1. adsorbed (CH3)3Ga on a bare InAs(110) surface, molecular adsorption, coverage 0.64 nm⁻²: r2SCAN+rVV10 deformation energy of the surface 0.13 eV, deformation energy of the adsorbate 0.36 eV, interaction energy of the deformed adsorbate and surface -1.56 eV, nonlocal dispersion term of the adsorption energy -0.36 eV
2. gaseous Cr(CO)4(PMe3)⁻, doublet, anion of: tetracarbonyl(trimethylphosphine)chromium: ωB97X-D3(BJ) zero-point energy 4.051 eV
3. gaseous YCl3(NMe3), name: trichloro(trimethylamine)yttrium: binary-encounter-Bethe (BEB) theory on G0W0 levels//ωB97X-D3(BJ) (remark: not checked against measurements) total electron-impact ionization cross section at 12 eV 0.597 Å², total electron-impact ionization cross section at 15 eV 3.95 Å², total electron-impact ionization cross section at 20 eV 9.82 Å², total electron-impact ionization cross section at 30 eV 17.9 Å², total electron-impact ionization cross section at 50 eV 24.4 Å², total electron-impact ionization cross section at 70 eV 25.6 Å²
4. 4H-carborundum, complex of F replacing C and Be replacing Si, 4H polytype, charge 0, spin 1/2, on the hexagonal site of Si and the quasi-cubic site of C, about C1 symmetry, nucleus: Si with 4 C at 1.87 to 1.89 Å, 2.92 Å from the atom with the most spin: r2SCAN on HSE06 geometries (remark: this charge is never the stable one; the isotropic part lacks core polarization) isotropic ²⁹Si hyperfine coupling a -44.3 MHz, axial ²⁹Si hyperfine coupling b (A∥ = a + 2b) -2.22 MHz
5. beta-Ga2O3 (C2/m), Ir on Ga's site, on the Ga site with 6 O neighbours at a mean 2.00 Å, net spin 2 μB at charge +2 and 1 μB at charge +1: HISS (remark: the host also self-traps holes; such barriers missed their lab check, and real ones can be far lower) classical capture barrier from the configuration-coordinate curves (hole capture at charge +1) 0.10 eV, Marcus capture barrier (hole capture at charge +1) 0.09 eV
6. H interstitial near the Si(001) interface with Al₂O₃, 0.8 Å into the Si from interface 1, the upper (001) face of Si against Al2O3, bonded to 1 O at charge +1, bonded to 1 Si at charge -1: TASK (remark: one site in one model; its rebonding leaves an atom further out short of a bond; its depth differs with its charge; the same calculation in HSE06 missed its lab check) effective correlation energy U (charge 0) -1.00 eV
7. acac-release step SiH₂OC(CH₃)(CHC(CH₃)(O))* ⟶ acac* + SiH₂* at the Rh(100) surface, acac: acetylacetonate: r2SCAN+rVV10//rev-vdW-DF2 (remark: the same calculation in rev-vdW-DF2 missed its lab check; the saddle is mainly another motion than the bond's breaking; a reactant or product has no intact minimum; further bonds break past the saddle) activation barrier from the adsorbed reactant 0.06 eV
8. low-cristobalite SiO₂(101) (single-silanol coverage: 4.9 nm⁻²), band of the bend of OH bonded to Si (the higher in wavenumber of 2 such; one mode per cell) at the reacting site before the step O-Ru(C5H5)* + H2O + H2O → O-Ru(OH)* + CpH + H2O (earlier: RuCp2 binds at O-H and loses Cp as CpH), slab model with a cell area of 1.6 nm²: rev-vdW-DF2 (remark: not checked against measurements) infrared intensity (per cell, field normal to the surface) 31 km/mol
9. one adsorbed Cr atom on an Mg(0001) substrate: transition-state theory on RPBE with r2SCAN+rVV10's prefactor (remark: the same calculation in r2SCAN+rVV10 missed its lab check on barriers; only a scale, as the barrier is under 3 kT) rate per path of hopping in the easiest direction (25 °C) 1.5e+12 s⁻¹, rate per path of hopping in the easiest direction (100 °C) 1.5e+12 s⁻¹, rate per path of hopping in the easiest direction (250 °C) 1.5e+12 s⁻¹, rate per path of hopping in the easiest direction (400 °C) 1.5e+12 s⁻¹
10. ordered Hf₀.₅Zr₀.₅O₂ (Pc), complex of Y replacing Hf and Ta replacing Hf, polar o-phase, (001) planes stacked Hf/Zr/Hf/Zr, q = 0: r²SCAN Bader charge of O (one atom 0.9 Å from the defect's centre) -1.25 e, Bader charge of O (one atom 2.1 Å from the defect's centre) -1.33 e, Bader charge of O (one atom 2.4 Å from the defect's centre) -1.34 e, Bader charge of O (one atom 2.5 Å from the defect's centre) -1.29 e, Bader charge of O (mean over 2 atoms 2.6 Å from the defect's centre) -1.32 e, Bader charge of O (mean over 2 atoms 3.1 Å from the defect's centre) -1.35 e
11. Zn on In's site beside a vacancy of Se in free-standing monolayer InSe: HSE (remark: such sites, shapes and spins missed their lab check) net spin moment (charge -1) 0.0 μB, distance from the Zn atom to its nearest neighbour, Se (charge -1) 2.45 Å, Bader charge of the Zn atom (charge -1) 0.50 e
12. hexagonal gallium mononitride, complex of Mn replacing Ga and Mg replacing Ga, charge state -1, Cs symmetry: r²SCAN mean distance from Mg to 4 N neighbours (for the defect's Mg) 2.044 Å, net spin moment 4 μB